Simulation summary

monolayer MoS2, with one top S in 16 missing, etch step ClF3(g) → ClF2 (near the surface, with no covalent bond to it) + F (on 3 Mo), where the ClF2 is held as an anion (ClF3 breaking its Cl-F bond), 1.40 nm² cell / RPBE//r2SCAN+rVV10 (remark: not checked against measurements) / adsorption energy before reaction (negative if bound): 0.04 eV / reaction energy (from the separated reactants to the product): -2.85 eV